We ran LAK on r²SCAN geometries on c-Ge (Fd-3m) at a substitutional Si doping level of 6.8×10²⁰ cm⁻³ (atomic fraction 1.56%) (neutral dopants in a periodic supercell, undoped r2SCAN lattice parameters, without SOC, CBM taken at L) (remark: the same calculation in HSE06 missed its lab check) and found that its calculated doping-induced band gap change between the host-like band edges is 0.013 eV.
We ran PBE0-D3(BJ)/SMD//B3LYP-D4 on the aqueous cleavage of the Si-O bond of Si(OH)2-O in the ring Si(OH)2O(Si(OH)2O) (a cluster model of strained SiO2) by HF with H3O⁺ (3 further explicit waters, etchant at 1 mol/L, its parts already together, associative path) (remark: this method missed its lab check; the change with temperature is unreliable) and found that its log10 of the Eyring rate constant per bond (s⁻¹) at 80 °C and 1 M preassociated etchant is 6.4.
When the gas-phase reaction ZrCp(NMe2)3 → Zr(NMe2)3 + Cp is calculated with a collision-limit estimate on PBE0-D3(BJ) (remark: not checked against measurements), the log10 of the upper limit to the high-pressure-limit rate constant (s⁻¹) at 200 °C is -22.8, the log10 of the upper limit to the high-pressure-limit rate constant (s⁻¹) at 300 °C is -15.3 and the log10 of the upper limit to the high-pressure-limit rate constant (s⁻¹) at 400 °C is -10.0.
When Fe on In's site in bixbyite In2O3 (Ia-3) (in its lowest form at each charge) is calculated with DD-r²SCAN (remark: the supercell may bias an open shell's anisotropy; not checked against measurements), the algebraically smallest eigenvalue of Pij, the elastic dipole tensor, in the +2 charge state with EF at the valence-band edge (positive if the crystal expands) is -11.7 eV, the middle of the three eigenvalues of the elastic dipole P, charge state q = +2, Fermi level pinned at the VBM, P > 0 for expansion is -11.7 eV and the elastic dipole tensor, max. principal value (q = +2, EF at VBM, > 0 for expansion) is -5.7 eV.
We ran transition-state theory on optB88-vdW//r²SCAN+rVV10 on HfCl4 adsorbed on a full inhibitor layer of (3-aminopropyl)triethoxysilane (bound by APTES + H* → SiC7H18NO2* + C2H6O; 1.4 per nm²), less one molecule per cell, on amorphous SiO2 with 4.1 OH per nm² (1.45 nm² cell) (remark: not checked against measurements; one patch of a glass that a learned potential made; the slab has a lower form; with estimated vibrations) and found that its Arrhenius activation energy for molecular desorption (250 °C) is 1.68 eV, its log10[k_des,mol (s⁻¹)] at 150 °C is -3.0, its log10[k_des,mol (s⁻¹)] at 250 °C is 0.8 and its log10[k_des,mol (s⁻¹)] at 350 °C is 3.4.
We ran ωB97X-D3(BJ) on gaseous SnH3Br⁻ (doublet, anion of: bromotrihydridotin) and found that its net atomic charge of tin in the Hirshfeld scheme is 0.00 e, its minimum Hirshfeld charge on a single H atom is -0.17 e, its maximum H partial atomic charge (Hirshfeld) is -0.14 e, its net atomic charge of bromine in the Hirshfeld scheme is -0.54 e, its spin population (Hirshfeld) of the tin atom is 0.59 and its min. Hirshfeld spin on one H atom is 0.03.
When the reaction [C4H10O3P]H* + Hf(NMe2)4 → [C4H10O3P]Hf(NMe2)3* + HNMe2 (Hf(NMe2)4 = tetrakis(dimethylamido)hafnium) at a full inhibitor layer of butylphosphonic acid (bound by BuPO3H2 → PC4H10O3* + ½ H2; 5.4 per nm²), less one molecule per cell, on bare W(110) slab (slab cell with a surface area of 1.48 nm²) is calculated with rev-vdW-DF2//r²SCAN+rVV10 (remark: not checked against measurements; the reference layer relaxed to a lower form), the saddle-point energy relative to the isolated reactants is 1.03 eV and the barrier height measured from the adsorbed state is 1.64 eV.
We ran PBEsol at r²SCAN's lattice on P on C's site next to interstitial C in 4H-SiC (P63mc) (4H polytype, charge +1, C1 symmetry) and found that its C–C bond length at the defect is 1.478 Å.
We ran r²SCAN + dilute-defect thermodynamics on ZrSi (#63) (0.2 atomic percent excess zirconium) (remark: this method missed its lab check on diffusion in compounds) and found that its apparent activation energy for diffusion parallel to c by the Si vacancy mechanism at 300 °C, formation and migration energies combined is 1.15 eV, its effective activation energy for diffusion along c via the Zr antisite-vacancy pair at 300 °C (formation + migration) is 2.59 eV, its Q2V,eff (∥ c, 300 °C), E_f,2V + Em,2V is 5.95 eV and its effective activation energy of Si interstitial diffusion along the c axis at 300 °C (formation + migration) is 8.51 eV.
We ran r²SCAN+rVV10 on the reaction AlMe2(OiPr) → AlMe(OiPr)* + Me* (AlMe2(OiPr) = isopropoxodimethylaluminium) at a full inhibitor layer of acetylacetone (enol) (bound by Hacac → C5H7O2* + ½ H2; 2.7 per nm²), less one molecule per cell, on bare Cu(111) slab (slab cell with a surface area of 1.48 nm²) (remark: not checked against measurements; the inhibitors move aside, over an unknown barrier) and found that its final-state energy with products adsorbed, relative to reactants at infinite separation is -1.29 eV.
We ran RPBE//rev-vdW-DF2 on the reaction H2* → 2 H* on Si-terminated tetragonal MoSi2(112) precovered with 12.1 Si per nm² (lateral cell area: 1.24 nm²) (remark: the surface itself rearranges; the layer rearranges into a lower form than its reference; it binds differently on the clean surface) and found that its ΔEa,app (covered − clean), with gas-phase reference states is 0.03 eV.
We ran rev-vdW-DF2//r²SCAN+rVV10 on PH3 adsorbed on Ge(100)-(2×1), with one Cl on each dimer atom (coverage 0.78 per nm², intact) (remark: not checked against measurements) and found that its ΔE_ads (negative means binding) is -0.14 eV.
We ran PBE0-D3(BJ) on r²SCAN+rVV10 geometries on the reaction Si-N + H2 → Si-H + H-N of one molecule with one Si-N bond in hydrogenated amorphous silicon nitride (a-SiN:H, 20 at.% H, Si44N62H26 supercell) (one bond chosen for a low-lying TS, d(Si–N) = 1.88 Å, ∠Si–N–Si = 119° and 129° from this bond, 4 N on the attacked Si, 3 Si on the leaving N) (remark: the glass is a bond-switching model) and found that its calculated band gap at Γ of the host cell before the molecule is added is 5.76 eV, its calculated zone-centre energy gap of the cell before the neighbouring molecule reacts is 5.75 eV, its calculated HOMO–LUMO gap of the transition-state cell at Γ is 5.43 eV and its calculated Eg(Γ) of the product cell is 5.86 eV.
When CH3CH2CH2(ads) → CH3CH2CH(ads) + H(ads) on the Mo(110) surface is calculated with rev-vdW-DF2 (remark: not checked against measurements), the energy of reaction with all species adsorbed separately is -0.33 eV.
When decomposition of adsorbed IrH(PF3) to adsorbed IrH and adsorbed PF3 on the Ir(111) surface is calculated with harmonic transition-state theory on r²SCAN+rVV10//rev-vdW-DF2 (remark: the same calculation in rev-vdW-DF2 missed its lab check on barriers; an earlier saddle may be higher), the decadic logarithm of the forward rate coefficient in s⁻¹ at 200 °C is 5.4, the decadic logarithm of the forward rate coefficient in s⁻¹ at 300 °C is 6.6, the decadic logarithm of the forward rate coefficient in s⁻¹ at 400 °C is 7.5 and the log10 kb (s⁻¹ per site, unit coverages) at 300 °C is 5.9.
When diffusion of N-site P via N vacancies in rock-salt ZrN (path: the lowest for long-range travel) is calculated with r2SCAN (remark: not checked against measurements), the minimum eigenvalue of ΔPij = Pij(saddle) − ⟨Pij(ground state)⟩, averaged over orientations, P being the elastic dipole tensor (positive for expansion) is -12.9 eV, the middle eigenvalue of ΔP = P_saddle − ⟨P_ground state⟩, with ⟨ ⟩ the average over orientations (positive for lattice expansion) is 1.9 eV and the largest principal value of the saddle-point elastic dipole tensor relative to the orientationally averaged ground-state dipole tensor (positive for lattice expansion) is 29.5 eV.